Simulation summary

Formula  System  Theory  Remark  Result
atomic P adsorbed on Si-terminated MnP-type RhSi(011) (axes b < a < c)  -  optB88-vdW//rev-vdW-DF2  the same calculation in rev-vdW-DF2 missed its lab check  formation energy ΔEf with respect to gaseous PH3 and H2 -0.78 eV
interstitial O in amorphous In-Ga-Zn oxide (In:Ga:Zn = 2:1:2)  at a site where it rests at charge 0 as a peroxide ion, with O bonded to Ga at 1.98 Å, In at 2.24 Å, and O bonded to Zn at 1.95 Å, Zn at 1.99 Å, Fermi level at the conduction band minimum, against ½O2  HSE06  a learned potential made the glass; not checked against measurements, and a related check on crystals missed; a single hole may be bound too weakly; one site in one model; a lower form of another sort isn't counted  defect formation energy, q = -1 0.64 eV